DFT results

ZnMe2 adsorbed on amorphous HfO2 with 6.7 OH per nm², coverage 0.84 per nm², intact by r²SCAN+rVV10 (remark: one small patch, and a learned potential made the glass) => deformation energy of the surface 0.07 eV, deformation energy of the adsorbate 0.10 eV, interaction energy between the deformed adsorbate and the deformed surface -0.99 eV, nonlocal correlation contribution to the adsorption energy (dispersion) -0.35 eV
CF₄ on Si(100)-(2×1) with each dimer atom capped by a single H, coverage 0.85 per nm², intact by r²SCAN+rVV10 => deformation energy of the surface 0.00 eV, deformation energy of the adsorbate 0.00 eV, interaction energy between the deformed adsorbate and the deformed surface -0.18 eV, nonlocal correlation contribution to the adsorption energy (dispersion) -0.14 eV, zero-point energy change upon adsorption (ΔZPE) 0.01 eV, top harmonic vibrational wavenumber of the adsorbate 1234 1/cm
N2 adsorbed on TiN(111), with a full layer of O in the places of the next N, coverage 1.08 per nm², intact by r²SCAN+rVV10 (remark: an idealized termination) => deformation energy of the surface 0.00 eV, deformation energy of the adsorbate 0.00 eV, interaction energy between the deformed adsorbate and the deformed surface -0.11 eV, nonlocal correlation contribution to the adsorption energy (dispersion) -0.09 eV, zero-point energy change upon adsorption (ΔZPE) 0.01 eV, top harmonic vibrational wavenumber of the adsorbate 2425 1/cm
Al(NEt2)3 adsorbed on α-cristobalite SiO2(101) with 4.9 single silanols per nm², coverage 0.61 per nm², intact by r²SCAN+rVV10 (remark: at best metastable, as a reacted form is lower in r2SCAN+rVV10) => deformation energy of the surface 0.67 eV, deformation energy of the adsorbate 1.02 eV, interaction energy between the deformed adsorbate and the deformed surface -3.23 eV, nonlocal correlation contribution to the adsorption energy (dispersion) -0.73 eV
adsorption system of HNCO on hydroxylated Al₂O₃(0001) (α phase), 15.3 bridging OH nm^-2, coverage 0.73 per nm², intact by r²SCAN+rVV10 => deformation energy of the surface 0.08 eV, deformation energy of the adsorbate 0.11 eV, interaction energy between the deformed adsorbate and the deformed surface -0.87 eV, nonlocal correlation contribution to the adsorption energy (dispersion) -0.15 eV, zero-point energy change upon adsorption (ΔZPE) 0.04 eV, top harmonic vibrational wavenumber of the adsorbate 2523 1/cm
RuCpEt(CO)2 adsorbed on bare Ru(0001), coverage 0.99 per nm², intact by r²SCAN+rVV10 (remark: at best metastable, as a reacted form is lower in r2SCAN+rVV10) => deformation energy of the surface 0.34 eV, deformation energy of the adsorbate 2.87 eV, interaction energy between the deformed adsorbate and the deformed surface -6.43 eV, nonlocal correlation contribution to the adsorption energy (dispersion) -1.11 eV
AlMe3 adsorbed on chlorinated rutile TiO2(110), with 2.6 terminal Cl and 2.6 bridging Cl per nm², coverage 0.87 per nm², intact by r²SCAN+rVV10 (remark: at best metastable, as a reacted form is lower in r2SCAN+rVV10) => deformation energy of the surface 1.51 eV, deformation energy of the adsorbate 2.67 eV, interaction energy between the deformed adsorbate and the deformed surface -5.36 eV, nonlocal correlation contribution to the adsorption energy (dispersion) -0.41 eV
CH4 adsorbed on bare Al(111), coverage 0.91 per nm², intact by r²SCAN+rVV10 => deformation energy of the surface 0.00 eV, deformation energy of the adsorbate 0.00 eV, interaction energy between the deformed adsorbate and the deformed surface -0.12 eV, nonlocal correlation contribution to the adsorption energy (dispersion) -0.07 eV, zero-point energy change upon adsorption (ΔZPE) 0.01 eV, top harmonic vibrational wavenumber of the adsorbate 3141 1/cm
(2,4-dimethylpentadienyl)(ethylcyclopentadienyl)ruthenium adsorbed on bare Mo(110), coverage 0.89 per nm², intact by r²SCAN+rVV10 (remark: partly dissociated, with a bond stretched by over 18%) => deformation energy of the surface 0.39 eV, deformation energy of the adsorbate 8.05 eV, interaction energy between the deformed adsorbate and the deformed surface -12.05 eV, nonlocal correlation contribution to the adsorption energy (dispersion) -1.37 eV
PH₃ on Ge(100)-(2×1) with each dimer atom capped by a single Cl, coverage 0.78 per nm², intact by r²SCAN+rVV10 => deformation energy of the surface 0.00 eV, deformation energy of the adsorbate 0.00 eV, interaction energy between the deformed adsorbate and the deformed surface -0.15 eV, nonlocal correlation contribution to the adsorption energy (dispersion) -0.10 eV, zero-point energy change upon adsorption (ΔZPE) 0.03 eV, top harmonic vibrational wavenumber of the adsorbate 2408 1/cm
NH adsorbed on β-Si3N4(0001) with 6.0 NH2 and 6.0 NH per nm², coverage 0.67 per nm², intact by r²SCAN+rVV10 (remark: at best metastable, as a reacted form is lower in r2SCAN+rVV10) => deformation energy of the surface 0.59 eV, deformation energy of the adsorbate 0.01 eV, interaction energy between the deformed adsorbate and the deformed surface -1.82 eV, nonlocal correlation contribution to the adsorption energy (dispersion) -0.12 eV, zero-point energy change upon adsorption (ΔZPE) 0.20 eV, top harmonic vibrational wavenumber of the adsorbate 3410 1/cm